- LaCuP (space group P-6m2): r²SCAN L* (CIELAB colour) 72, a* -2, CIE 1976 b* coordinate 7, C* (CIELAB color) 7